Simulation summary

crystal & symmetry & case & theory & remark & result \\
\hline
monoclinic (P21/c) Hf0.5Zr0.5O2 with uncompensated vacancies on 1.56% of the O sites & - & clamped to the polar phase's (111) plane at +2% biaxial strain, in its own lowest orientation, one quasi-random Hf16Zr16O63 cell & LDA & not checked against measurements & energy relative to the polar Pca21 film -17.0 meV per formula unit \\
AlAs (aluminum arsenide) & - & Si_Al–Si_Al pair, charge 0, Cs symmetry, local vibrational mode: the 3rd highest of 6 found about its light atoms, mostly of atoms other than the defect's Si and Si, in a phonon gap & HSE06 at r2SCAN's lattice & its lab check passed, but had no case like this; the defect has a further local mode, which wasn't calculated & harmonic wavenumber (64-site cell, one k-point) 321 cm-1 \\
regular As-As bond with added 2 F near the interface of Al2O3 on As-terminated In0.5Ga0.5As(001) & - & 1.2 Å into the In0.5Ga0.5As from interface 1, the upper As-terminated (001) face of In0.5Ga0.5As against Al2O3 & r2SCAN & one site in one model; one charge is only metastable; the passivant doesn't stay bonded at the defect; includes a wider rearrangement of the stack; the same calculation in HSE06 missed its lab check & transition level above valence band of In0.5Ga0.5As (+2/+1) 0.27 eV \\
amorphous InGaZnO4 & - & O atom (bonded to 3 Ga; 2.99 Å from the defect) at an O vacancy with one H 4.2 Å away (charge -1; as H on metal; the missing O was bonded to 2 In, 1 Ga and 1 Zn; the metals nearest to the vacant site are In at 1.6 Å, In at 2.0 Å, Zn at 2.2 Å, Ga at 3.3 Å and Ga at 3.4 Å) & r2SCAN & not checked against measurements; a learned potential made the glass; metals trap two of the electrons, and in HSE06 such forms are almost never as stable as charge +1; without the cell's charged background, about 0.2 eV higher per unit of positive charge; with the core hole its sign may differ & initial-state O 1s binding-energy shift (relative to its element's mean in the defect-free film) 0.25 eV; initial-state O 1s binding-energy shift (relative to the same atom without the defect) 0.20 eV \\
clean Ru(0001) & - & ordered monolayer of the phosphonic acid C12H27O3P (R-PO(OH)2 → RPO3H* + ½ H2, R = dodecyl), 3.97 molecules per nm², 1 per cell & rev-vdW-DF2 & this kind of calculation missed its lab check & monolayer thickness (from the uncoated surface's top atom to the molecules', not counting H) 14.0 Å \\
aqueous [Ga(C10H12N2O8)(OH)]²⁻ & - & distorted octahedral, singlet, ligand bound by 2 amine N and 3 carboxyl O; ligand, in any protonation state: ethylenediaminetetraacetate & B3LYP-D4/C-PCM with no outer waters & - & shortest bond length from Ga to the ligand's carboxyl O 1.992 Å; longest bond length from Ga to the ligand's carboxyl O 2.019 Å; shortest bond length from Ga to the ligand's amine N 2.176 Å; longest bond length from Ga to the ligand's amine N 2.206 Å; bond length from Ga to hydroxide 1.873 Å \\
an N vacancy with added 2 F near the interface of Al2SiO5 on GaN(0001) & - & 1.5 Å into the GaN from interface 1, the Ga face, (0001), of GaN against Al2SiO5 & HSE06 & one site in one model; the defect moves or rebonds away from this site; includes a wider rearrangement of the stack; not checked against measurements & binding energy (positive if bound) relative to 2 separate atoms of interstitial F 5.1 Å into the GaN (Fermi level at the VBM of GaN) 6.32 eV; binding energy (positive if bound) relative to 2 separate atoms of interstitial F 5.1 Å into the GaN (Fermi level at mid-gap of GaN) 6.32 eV \\
(101) face of alpha-cristobalite SiO2 carrying 4.9 hydroxyls per square nanometre as single silanols & - & C atom (in C12H21O5Ti; bonded to 3 C and Ti; C-C 1.46 to 1.53 Å, C-Ti 2.18 Å) of the adsorbed product of the step O-Ti(C5Me5)(OMe)2* + O3 → O-Ti(OMe)2(C5Me5O3)* (earlier: Ti(C5Me5)(OMe)3 binds at O-H and loses OMe as MeOH), coverage 0.61 per nm² & r2SCAN ΔSCF on r2SCAN+rVV10 geometries & not checked against measurements; the product may have lower forms & core-level C 1s binding-energy shift (relative to C bonded to 3 C and Ti in gaseous Ti(C5Me5)(OMe)3) -0.06 eV; initial-state part of the C 1s shift (relative to C bonded to 3 C and Ti in gaseous Ti(C5Me5)(OMe)3) 0.60 eV; final-state (screening) part of the C 1s shift (relative to C bonded to 3 C and Ti in gaseous Ti(C5Me5)(OMe)3) -0.66 eV \\
the reactant complex of the gas-phase protolysis YCl3 + CH3OH → Y(CH3O)Cl2 + HCl & - & singlet & ωB97M-V//ωB97X-D3(BJ) & not checked against measurements & enthalpy at 298 K relative to the separated reactants -130.3 kJ/mol \\
amorphous Ga-Zn oxide (Ga:Zn = 1:2) & - & O atom (bonded to 4 Zn; 3.00 Å from the defect) at an O vacancy holding two H (charge +2; as one H on metal and a hydroxyl; the missing O was bonded to 4 Zn; nearest metals Zn at 1.8 Å, Zn at 1.9 Å, Zn at 2.1 Å, Zn at 2.4 Å and Zn at 3.4 Å) & LAK on r2SCAN geometries & such values missed their lab check; a learned potential made the glass & quadrupole coupling C_Q of ¹⁷O -2.63 MHz \\
hydroxylated monoclinic ZrO2(-111) surface (4.5 bridging OH/nm²) & - & surface Zr atom (bonded to 8 O; 1.9 Å below the adsorbate-free surface's top heavy atom) beside intact adsorbed BCl3, coverage 0.75 per nm² & HSE06 ΔSCF on r2SCAN+rVV10 geometries & its lab check passed, but had no case like this; its calibration, in a metal, may not carry over; a bond of the surface opens; less sure for a transition metal in a compound & core-level Zr 3d5/2 binding energy (from the vacuum level of the adsorbate-free surface, calibrated to one measured line) 186.33 eV \\
interstitial H in amorphous In2O3 (in cells of 150 atoms) & - & 150-atom sample no. 3 & HISS & a learned potential made the glass; not checked against measurements & transition level below conduction band (+1/-1, between each charge's most stable site, counting only the hydride at -1) -1.20 eV; transition level below conduction band (+1/-1, between each charge's most stable site) -1.20 eV \\
SiCl4/ZrSi2(021) (c < a < b setting, Si-terminated) & - & - & r2SCAN+rVV10//rev-vdW-DF2 & the same calculation in rev-vdW-DF2 missed its lab check on binding energies & harmonic free energy of adsorption at 10 Pa (200 °C) 0.79 eV; harmonic free energy of adsorption at 10 Pa (300 °C) 1.02 eV; harmonic free energy of adsorption at 10 Pa (400 °C) 1.25 eV \\
Rh (rhodium) & Fm-3m & cleavage along a (111) plane doped with La at Rh sites, 4.0 La per nm² or 1 per 4 primitive cells of the plane, neutral cell, cut between atomic planes 2.19 Å apart & r2SCAN+rVV10 on r2SCAN geometries & not checked against measurements; r2SCAN probably overstates the clean faces' magnetism & relaxed work of separation (both faces together) 3.31 J/m² \\
bare monoclinic WO3(001) & - & reaction H2O → OH* + H* (dissociative adsorption), 1.08 nm² cell & r2SCAN+rVV10 & - & H-O distance at the transition state (a bond that the reaction forms) 1.08 Å; O-W distance at the transition state (a bond that the reaction forms) 2.07 Å; H-O distance at the transition state (a bond that the reaction breaks) 1.42 Å; lower bound on the transition state's imaginary frequency 384 cm-1 \\
the aqueous cleavage of the Si-N bond of SiF3-NHSiH3 (a cluster model of silicon nitride) by HF2⁻ & - & 1 further explicit water, etchant at 1 mol/L, associative path & LC-ωPBE-D3(BJ)/SMD//B3LYP-D4 & this method missed its lab check; with so few waters the separated reactants lie too high, so the etchant seems too reactive & Gibbs energy of the reactant complex relative to the separated reactants (25 °C) 23.3 kJ/mol; Gibbs energy of the first intermediate relative to the separated reactants (adduct, 25 °C) -19.5 kJ/mol; Gibbs energy of the second transition state relative to the separated reactants (Si-O forms and 2 H transfers, 25 °C) 11.0 kJ/mol; Gibbs energy of the second intermediate relative to the separated reactants (adduct, 25 °C) -49.8 kJ/mol; Gibbs energy of the third transition state relative to the separated reactants (Si-N breaks, 25 °C) -20.6 kJ/mol; Gibbs energy of the product complex relative to the separated reactants (25 °C) -58.0 kJ/mol \\
ZrO2:(Si,Ce) in the polar Pca2₁ phase, on 3.12% and 3.12% of cation sites respectively & - & stress-free, one quasi-random Zr30SiCeO64 cell & r2SCAN & not checked against measurements & lattice constant a 5.309 Å; lattice constant b 5.073 Å; lattice constant c 5.099 Å \\
anatase TiO2(001) hydroxylated to 4.7 terminal OH groups/nm² & - & C atom (in C6H15O3Ti; bonded to 2 H, O and C; one of 3 alike) of the adsorbed product of the step O-H* + Ti(OEt)4 → O-Ti(OEt)3* + EtOH, coverage 0.78 per nm² & r2SCAN ΔSCF on r2SCAN+rVV10 geometries & not checked against measurements; the real surface's full reconstruction is left out; the product may have lower forms & core-level C 1s binding-energy shift (relative to C bonded to 2 H, O and C in gaseous Ti(OEt)4) -0.01 eV; initial-state part of the C 1s shift (relative to C bonded to 2 H, O and C in gaseous Ti(OEt)4) 0.95 eV; final-state (screening) part of the C 1s shift (relative to C bonded to 2 H, O and C in gaseous Ti(OEt)4) -0.96 eV \\
an extra Y atom in phosphosilicate glass with one P to eight Si & - & Fermi level at mid-gap & HSE06 on r2SCAN geometries & not checked against measurements; the glass is a bond-switching model & most stable charge state 1 e \\
HfO2:(Al,Mo) in the polar Pca2₁ phase, on 6.25% and 3.12% of cation sites respectively & - & stress-free, one quasi-random Hf29Al2MoO64 cell, uniform polarization reversal with oxygen crossing the cation planes, through Pbcm & HSE06 on r2SCAN+rVV10 geometries & - & theoretical band gap (at the transition state) 3.22 eV \\
Si DB (back bonds: 2 Si, 1 O) + Cl near the HfSiO4/Si(001) interface & - & 0.6 Å into the Si from interface 2, the lower (001) face of Si against HfSiO4 & HISS & one site in one model; the site was built around H, so may be tight; a lower structure may be missing; not checked against measurements & binding energy (positive if bound) relative to a free Cl atom (charge 0 before and after) 3.69 eV; binding energy (positive if bound) relative to a free Cl atom (Fermi level at the VBM of Si) 3.21 eV; binding energy (positive if bound) relative to a free Cl atom (Fermi level at mid-gap of Si) 3.69 eV; binding energy (positive if bound) relative to a free Cl atom (Fermi level at the CBM of Si) 3.69 eV \\
amorphous indium gallium oxide with an atomic In:Ga ratio of 1:2 & - & Ga atom (bonded to 5 O; to 4 O without the defect; 2.42 Å from the defect) at interstitial H (charge +1; as a hydroxyl; nearest metals Ga at 2.4 Å, In at 2.6 Å, Ga at 3.1 Å, Ga at 3.2 Å and In at 3.2 Å) & r2SCAN & such values missed their lab check; a learned potential made the glass; includes a lasting rearrangement of the glass & quadrupole coupling C_Q of ⁷¹Ga -11.9 MHz; field-gradient asymmetry η 0.77 \\
uncharged 180° domain wall in an NbOI2-type monolayer of NbOFCl (Cl and F on alternate bridges, with the metals paired across Cl) & - & started within a pair of chains, two walls per 4 cells & r2SCAN+rVV10 & not checked against measurements; the wall may be at a saddle, and functionals differ widely & wall energy (negative if stripes are preferred) -1.07 meV/Å; wall width (from the steepest gradient between rows) 2.8 Å; peak polar displacement between the walls as a share of the uniform layer's 1.02 \\
amorphous gallium zinc oxide with an atomic Ga:Zn ratio of 2:1 & - & Ga atom (neighbours O at 1.89, 1.90, 2.08 and 2.12 Å; H at 1.63 Å; nearest metal Ga at 2.96 Å; 1.63 Å from the defect) at an O vacancy holding one H (charge -1; as H on metal; the missing O was bonded to 2 Ga and 1 Zn; nearest metals Ga at 1.6 Å, Zn at 1.8 Å, Ga at 3.1 Å, Zn at 3.4 Å and Ga at 3.5 Å) & r2SCAN & not checked against measurements; a learned potential made the glass; metals trap two of the electrons; without the cell's charged background, about 0.2 eV higher per unit of positive charge; with the core hole its sign may differ & initial-state Ga 1s binding-energy shift (relative to its element's mean in the defect-free film) 0.46 eV; initial-state Ga 1s binding-energy shift (relative to the same atom without the defect) 0.57 eV \\
rutile germanium dioxide & P42/mnm & W_Ge & r2SCAN with HSE06 band edges & - & zero phonon line (electron capture at charge +2) 2.14 eV; relaxation energy (electron capture at charge +2) 0.77 eV; mean phonon energy (electron capture at charge +2) 86 meV; lower bound on the Huang Rhys factor (electron capture at charge +2) 9.0; classical barrier to nonradiative capture (electron capture at charge +2) 0.61 eV; emission width at 300 K (electron capture at charge +2) 0.63 eV \\
substrate-free HfO2 film 5 cation layers thick, cut parallel to the (211) plane of the antipolar Pbca crystal & - & indexed on a 10.0 × 5.2 × 5.0 Å cell, with 4 × (O replaced by 2 F) on each face per 89 Å² cell & LDA on r2SCAN+rVV10 geometries & not checked against measurements & surface energy (mean of both faces, relative to the crystal and free HF and H2O at 0 K) -0.09 J/m2; energy relative to the bulk monoclinic (P21/c) phase and free HF and H2O at 0 K 3.8 meV per cation; energy of the crystal that it was cut from relative to the bulk monoclinic (P21/c) phase 28.9 meV per cation; energy change from the bare film (per O replaced by 2 F, taking up HF and giving off H2O, negative if favorable) -2.287 eV; magnitude of the difference between its faces' vacuum levels 0.00 eV \\
an As vacancy near the interface of Al2O3 on Ga-terminated GaAs(001) & - & 7.6 Å into the GaAs from interface 1, the upper cation-terminated (001) face of GaAs against Al2O3, at a site bonded to 4 Ga & HSE06 & one site in one model; a metastable level; this method missed its lab check & transition level above valence band of GaAs (+3/+2) 0.03 eV; transition level below conduction band of GaAs (+3/+2) 1.22 eV; transition level above valence band of amorphous Al2O3 (+3/+2) 2.76 eV; transition level below conduction band of amorphous Al2O3 (+3/+2) 2.68 eV; transition level above valence band of GaAs (+1/0) 0.74 eV; transition level below conduction band of GaAs (+1/0) 0.51 eV \\
a shorted capacitor of polar (Pca21) Hf0.5Zr0.5O2 (001) between Ti-ended TiN(111) electrodes & - & 8 cation planes thick, ordered alloy, rock-salt TiN strained to fit the film, abrupt single-domain model, polarization counted from cubic fluorite, with 1/2 N added for each outermost cation at its top interface, polarized toward the top interface & RPBE on r2SCAN+rVV10 geometries & the same calculation in HSE06 missed its lab check; a band edge is near the Fermi level in r2SCAN+rVV10, so carriers may spill into the film; electrons in the film probably pin an interface's barrier & electron barrier (interface that the polarization points toward) 0.22 eV \\
Mo_Co at the Si-terminated CoSi2(111)/Ru(0001) coincidence interface & - & one solute atom per 0.86 nm², matched at 7:13 surface cells, rotated by 5.2°, Ru strained by 2% and 2% & r2SCAN & this method missed its lab check; an idealized interface, with no sites tried inside the Ru; the conductor would break within itself first & Rice-Wang change in the work of separation per solute atom (negative if embrittling) (solute on the Ru fracture surface) 1.89 eV; change in the work of separation per area (solute on the Ru fracture surface) 0.35 J/m² \\
Al(CH3)2 coadsorbed with a pre-existing Cp adlayer (3.0 per nm²) on Al/Sc-terminated Al3Sc(111) & - & 2.03 nm² cell & RPBE//rev-vdW-DF2 & the same calculation in rev-vdW-DF2 missed its lab check on clean surfaces; the surface itself rearranges; may include a further rebuilding of the surface & formation energy (against Al(s), CH4(g) and H2(g)) 1.58 eV \\
dissociation of Mo(C6H6)(CO)3* into Mo(C6H6)(CO)2* and CO* on the Mo(110) surface precovered with CO at 9.1 nm⁻² & - & 1.75 nm² cell & rev-vdW-DF2 & the barrier may be too high, as the path starts above the reactants' lowest state & Mo-O distance in the transition state (breaking bond) 2.54 Å; magnitude of the transition state's imaginary frequency (rigid slab) 111 cm-1; net Bader charge on the adsorbate in the transition state -1.90 e; zero-point correction to the forward barrier -0.04 eV \\
the aqueous cleavage of the Si-H bond of SiH(GeH3)(OH)-H (a cluster model of SiGe) by water & - & 3 further explicit waters, in pure water, associative path & LC-ωPBE-D3(BJ)/SMD//B3LYP-D4 & this method missed its lab check & Gibbs energy barrier at 25 °C (largest rise from the reactants or any minimum reached first) 109.2 kJ/mol; log10 of the Eyring rate per bond in s⁻¹ (25 °C, in pure water) -6.3 \\